Computed values

We ran PET-MAD-S 1.6 (machine-learned potential) on D022 niobium trialuminide (space group I4/mmm) and found that its maximum phonon frequency at Γ (simulation cell) is 367.3 cm^-1.
We ran PET-MAD-S 1.6 (machine-learned potential) on InAlB2SbP3 (space group Pmm2) and found that its volume is 18 A^3/atom.
When V3Ge2Sn (space group Imm2) is calculated with r2SCAN+SOC (remark: doubtful), the mean density of states in a window of roughly ±0.2 eV centred on EF is 0.651 states/eV per atom, the maximum local spin moment is 2.322 μB and the maximum magnitude of the site-projected orbital moment is 0.030 μB.
When ScAgSe2 (space group R3m) (-1.5% [0001] uniaxial strain) is calculated with r2SCAN, the static k value is 17.